Simulation summary

compound  symmetry  case  method  remark  result
4H-SiC  -  vacant C site neighboring a vacant Si site (Va_C–Va_Si), Si_h–C_k site pair, total magnetization 1 μ_B (q = +1) and 2 μ_B (q = 0)  r2SCAN meta-GGA  the spin is unsure; may be a broken-symmetry spin state  total mass-weighted distortion ΔQ (+1/0) 0.66 amu^½ Å; largest atomic displacement between the +1 and 0 charge states 0.06 angstrom
NbAs  I41md, No. 109  unsupported (001) film with a thickness of 1.77 nm, made, 12 atomic layers thick, inequivalent surfaces, Nb-terminated top covered by an ordered oxygen overlayer at 8.3 atoms nm⁻², T = 300 K, current ∥ the less conductive in-plane ⟨100⟩ axis  PBEsol on rescaled r²SCAN geometries  not checked against measurements  ballistic electrical conductance per unit transverse length 5.43 G₀/nm; Sharvin conductance per unit area 0.240 ×10¹⁵ S/m²; (G_bal/A)/(G_bal/A)_bulk 4.42; CRTA conductivity divided by the bulk value at identical τ 3.65; ballistic conductance normalized to the clean-film value in the same crystallographic direction 0.710
amorphous In-Ga-Zn oxide (In:Ga:Zn = 1:1:2)  -  O atom (bonded to 1 In and 3 Zn; 2.58 Å from the defect) at an O vacancy holding one H (charge -1; as H on metal; the missing O was bonded to 1 In and 2 Zn; nearest metals Zn at 1.6 Å, Zn at 1.9 Å, In at 2.0 Å, Zn at 3.0 Å and Zn at 3.1 Å)  r2SCAN meta-GGA  such values missed their lab check; a learned potential made the glass; it may ionize in a larger cell; metals trap two of the electrons, and in HSE06 such forms are almost never as stable as charge +1; the sign means little, as η is near 1  ¹⁷O QCC (C_Q) 2.07 MHz; EFG asymmetry parameter η 0.94
S vacancy with added 2 F near the interface of amorphous SiO2 on monolayer MoS2  -  z = 1.5 Å into the MoS2 monolayer, with z = 0 at interface 1  HISS  one site in one model; a nearby site is lower; a lower state of another sort isn't counted; not checked against measurements  Eb relative to 2 free F atoms (positive if bound), at fixed charge q = 0 6.59 eV
a-SiO2 slab with 4.1 surface OH per nm²  -  reaction [C2H3O2]* + Ru(dmpd)2 → dmpd* + [C2H3O2]Ru(dmpd) (Ru(dmpd)2 = bis(2,4-dimethylpentadienyl)ruthenium) at a full inhibitor layer of acetic acid (bound by AcOH + OH* → C2H3O2* + H2O; 3.4 per nm²), less one molecule per cell,, in-plane cell area 1.45 nm²  HSE06-D3(BJ)//r²SCAN+rVV10  not checked against measurements; a higher saddle may lie on the way; a lower path may exist; from a constrained structure, not a true saddle; one patch of a glass that a learned potential made; the slab has a lower form  TS energy relative to separated reactants 3.46 eV; activation energy from the adsorbed state 4.32 eV
gas-phase reaction BiH2Cl → BiH2 + Cl  -  -  CCSD(T)//PBE0-D3(BJ)  not checked against measurements  bond dissociation enthalpy (BDE) at 298 K 288.4 kJ mol⁻¹
amorphous Ga-Zn mixed oxide with a molar Ga-to-Zn ratio of 2:1  -  Ga atom (neighbours O at 1.87, 1.91 and 1.95 Å; nearest metal Ga at 3.17 Å; 1.51 Å from the defect) with the most spin in its sphere at an O vacancy (charge +1; the missing O was bonded to 2 Ga and 1 Zn; nearest metals Ga at 1.5 Å, Zn at 2.3 Å, Ga at 2.4 Å, Ga at 3.0 Å and Ga at 3.1 Å)  r2SCAN meta-GGA  not checked against measurements; a learned potential made the glass; this method's Ga and In couplings were 30 to 70% too small in two measured radicals; the isotropic part lacks core polarization; this form is never the stable one in HSE06  ⁶⁹Ga Fermi-contact hyperfine constant 3135 MHz; smallest-magnitude principal value of the ⁶⁹Ga hyperfine tensor 3065 MHz; principal ⁶⁹Ga HFCC (middle in magnitude) 3066 MHz; principal ⁶⁹Ga HFCC (largest in magnitude) 3275 MHz
TS2 structure for aqueous-phase Hf–O scission of Hf(OH)3-OHf(OH)3 (a molecular model of HfO2) by the HF2⁻ anion  -  1 further explicit water, etchant at 1 mol/L, a path on which the metal first binds the new group; at this point: Hf-F forms  ωB97M-V/SMD//B3LYP-D4  -  Hf(central)–O(leaving) Wiberg index 0.83; IAO partial charge of the central Hf 1.79 e; IAO atomic charge on the departing O atom -0.88 e; Wiberg bond index of the forming Hf–F bond 0.07
As-terminated In0.5Ga0.5As(001)/Al2O3 heterostructure  -  As atom (bonded to 1 Al at 2.43 Å, 1 Ga at 2.43 Å and 1 In at 2.61 Å; 1.0 Å into the In0.5Ga0.5As from the interface) in a stack  r²SCAN ΔSCF on HSE06 geometries  atoms' shifts narrowly missed their lab check; one small model of the interface; the alloy is an ordered stand-in  As 3d binding energy shift relative to the average inside the In0.5Ga0.5As layer -0.67 eV
ferroelectric orthorhombic HfO2  -  Er incorporated on the Hf sublattice (Er_Hf), growth conditions chosen to minimise the dopant's formation energy, chemical potentials of -8.14 eV (Er) and -9.15 eV (Hf) referenced to the elements  r²SCAN with HSE06 band edges + a polaron self-interaction correction  the guest's 4f shell is frozen; not checked against measurements  formation energy (charge 0, Fermi level at VBM) 1.82 eV
tungsten in place of indium plus added hydrogen close to where amorphous Al2O3 meets the (001) surface of bixbyite-phase In2O3  -  distance to interface 1: 3.7 Å, bixbyite In2O3 side  HSE06 hybrid DFT  one site in one model; this method missed its lab check  isotropic HFCC (183W) of the atom with the largest spin population, charge state +1 -177.1 MHz
Fe adsorbed on free-standing single-layer 2H-MoS2  -  -  HSE06 hybrid DFT  not checked against measurements  binding energy of the free neutral atom to the sheet (positive if bound) 0.84 eV
AlMe2(OiPr) adsorbed on fluorinated wurtzite ZnO(10-10), with 11.9 F per nm²  -  coverage 0.75 per nm², reacted: split into AlC3H7OF (with F from the surface, on F, O and Zn) and C2H6 (unbound), 2 Al-C bonds opened and 1 C-C bond formed  RPBE-D3//r²SCAN+rVV10  not checked against measurements; electrons probably enter the slab's conduction band, so it's sensitive to the cell and method; counts from the monomer, though the vapour can be largely dimers; the surface is metastable, as it has a lower form; other products may be lower  ΔE_ads, reactive, from the gas phase (exothermic < 0) -3.05 eV
lanthanum interstitial in amorphous Al2SiO5  -  mean over the most stable site of each cell  PBEsol on r²SCAN geometries  not checked against measurements; a learned potential made the glass; charge or spin leaves the guest in some cells  ε(+/0) − Ev 3.18 eV
anatase-phase TiO2 in which 3 Ga and 3 Ta replace Ti atoms in a cell of 8 formula units  -  one special quasirandom structure, stress-free, space group P1, axes of the ideal anatase cell ordered a ≤ b  DFT-LDA  not checked against measurements  length of lattice vector a 3.727 angstrom; cell length b 3.749 angstrom; lattice constant c 10.259 angstrom; Vf.u. 35.84 Å3; maximum lattice angle deviation from 90° 0.2 degrees
an O vacancy holding one H in amorphous Ga-Zn oxide (Ga:Zn = 1:5)  -  21 sampled sites that can trap electrons, Fermi level at the conduction band minimum  HSE06 hybrid DFT  a learned potential made the glass; not checked against measurements  site fraction with stable q = +1 100 %